Computed values

formula; case; method; remark; result
Cl:Si(001)-2×1; "band of the symmetric Si-Cl stretch of Cl bonded to Si (mixed with the motion of the slab's own bonds; Si-Si stretch of Si bonded to three Cl and Si; one mode per cell) at the reacting site after the step SiCl2(g) + Cl* → SiCl3* (at a surface Si atom), A_cell = 2.4 nm²"; r²SCAN+rVV10; the product may have lower forms; "average length of the stretching bonds 2.035 Å; bond-projected interatomic force constant in Cartesian coordinates 15.4 eV/Å²"
α-cristobalite SiO2(101) with 4.9 single silanols per nm²; band of the symmetric C-H stretch of CH3 bonded to C (one mode per cell) at the reacting site after the step O-H* + Si(nPr)(OMe)3 → O-Si(nPr)(OMe)2* + MeOH, 1.6 nm² cell; rev-vdW-DF2; the product may have lower forms; average length of the stretching bonds 1.103 Å